Simulation summary

tetragonal Sc₅Si₂Te in I4/mcm, no. 140
functional: r²SCAN+rVV10
magnetization M: 0.39 μ_B/atom

Y3Sn6N11 in P4bm
functional: r²SCAN+rVV10
magnetization M: 0.00 μ_B/atom

PaC2 in I4/mmm
functional: r²SCAN+rVV10
magnetization M: 0.00 μ_B/atom

monoclinic KYSiS₄ in P2₁, no. 4
functional: HSE06
magnetization M: 0.00 μ_B/atom

tetragonal Ba₈SrZn₇As₈F₈ in I-4m2, no. 119
functional: r²SCANh
magnetization M: 0.00 μ_B/atom

hexagonal Zr₄InC₂Sb in P-6m2, no. 187
functional: r2SCAN
magnetization M: 0.00 μ_B/atom

cubic LaPa₁₅N₁₆ in Im-3m, no. 229
functional: r2SCAN
magnetization M: 0.00 μ_B/atom

orthorhombic bismuth niobate (BiNbO₄) in Pbcn, no. 60
functional: r2SCAN
magnetization M: 0.00 μ_B/atom

triclinic LiLa₈Ag₇O₁₆ in P-1, no. 2
functional: r²SCANh
magnetization M: 0.00 μ_B/atom

triclinic Ta₇Nb₈C₁₆Bi in P-1, no. 2
functional: r2SCAN
magnetization M: 0.00 μ_B/atom

tetragonal Sr₃CaHf₄O₁₂ in P4/mmm, no. 123
functional: HSE06
magnetization M: 0.00 μ_B/atom

paraelectric lead bismuth niobate
functional: r²SCAN+rVV10
magnetization M: 0.00 μ_B/atom

orthorhombic Ca₂Au₉Zn₃ in C222, no. 21
functional: r2SCAN
magnetization M: 0.00 μ_B/atom

monoclinic Sr₂Ag(AsO₄)₂ in C2/m, no. 12
functional: r2SCAN
magnetization M: 0.00 μ_B/atom

monoclinic PbGe₃Se₄ in Pm, no. 6
functional: r2SCAN
magnetization M: 0.00 μ_B/atom

LiCeCu2P2 in P-3m1
functional: r2SCAN
remark: the magnetic order is undecided
magnetization M: 0.16 μ_B/atom

rhombohedral MgMnZr₂O₆ in R3, no. 146
functional: r²SCAN+U
magnetization M: 0.00 μ_B/atom

V3Mn4Al in Im-3m
functional: r2SCAN
magnetization M: 0.50 μ_B/atom

trigonal Ag₈Al₇MoO₁₆ in P-3m1, no. 164
functional: r²SCANh
remark: the magnetic order is undecided
magnetization M: 0.00 μ_B/atom

YAg8 in I4/mmm
functional: r2SCAN
magnetization M: 0.00 μ_B/atom

tetragonal Cu₁₅Au₄Ga in P4/mmm, no. 123
functional: r2SCAN
magnetization M: 0.00 μ_B/atom

orthorhombic Na₄Sr₂SiAs₄ in Cmc2₁, no. 36
functional: HSE06
magnetization M: 0.00 μ_B/atom

BiO2 in C2/c
functional: HSEsol
magnetization M: 0.00 μ_B/atom

rhombohedral FeRh₄Si₂ in R-3m, no. 166
functional: r2SCAN
remark: the magnetic order is undecided
magnetization M: 0.61 μ_B/atom